aqueous [TiO(H3PO4)(H2O)4]²⁺, distorted octahedral, singlet, ligand bound by 1 phosphoryl O, protonated at phosphoryl O ×3; ligand, in any protonation state: phosphate | B3LYP-D4/C-PCM with no outer waters | bond length from Ti to the ligand's phosphoryl O 2.002 Å | Ti–oxo bond length 1.610 Å | shortest Ti–OH2 bond length 2.077 Å | longest Ti–O(aqua) distance 2.616 Å